First-principles data

| Crystal | Space group | Method | Theoretical smallest direct gap [eV] |
|---|---|---|---|
| hafnium zirconate (HfZrO4) | Pmmn | HSE06@PBE | 6.209 |
| Hf2S8TiZr | P2/m | HSE06 | 1.448 |